ReNb<sub>2</sub>S<sub>2</sub>Se<sub>4</sub> in P3m1; r²SCAN+rVV10 (remark: without LO-TO splitting); highest zone-center phonon 377 cm⁻¹
InY<sub>3</sub>N in Pm-3m; PBEsol (remark: without LO-TO splitting); highest zone-center phonon 418 cm⁻¹
TiHfPb<sub>2</sub>O<sub>6</sub> in Imm2, at 12 gigapascals; PBEsol (remark: without LO-TO splitting); highest zone-center phonon 869 cm⁻¹
Zn<sub>4</sub>YAl in P6/mmm; HISS (remark: without LO-TO splitting); highest zone-center phonon 222 cm⁻¹
NbSrNO<sub>2</sub> in I4cm, -0.5% [110] uniaxial strain; PBEsol (remark: without LO-TO splitting); highest zone-center phonon 903 cm⁻¹
VGeO<sub>4</sub> in I-4, -2% [001] uniaxial strain; HSE06 (remark: without LO-TO splitting); highest zone-center phonon 967 cm⁻¹
scandium niobate in F-43m; PBEsol (remark: without LO-TO splitting); highest zone-center phonon 972 cm⁻¹
La<sub>2</sub>AsTe in R-3m; PBEsol (remark: without LO-TO splitting); highest zone-center phonon 174 cm⁻¹
Rb<sub>4</sub>HCl<sub>2</sub>Br in P2/m; HSE06 (remark: without LO-TO splitting); highest zone-center phonon 435 cm⁻¹
AuAsTe4 in C2/m, at 4.5 GPa; r2SCAN (remark: without LO-TO splitting); highest zone-center phonon 167 cm⁻¹
magnesium boron nitride in P4/mmm, at 5 gigapascals; PBEsol (remark: without LO-TO splitting); highest zone-center phonon 1773 cm⁻¹
Ir3Co in Pm-3m; HSE06 (remark: doubtful: a missing or small moment may come from starting with too little spin, or none; without LO-TO splitting); highest zone-center phonon 209 cm⁻¹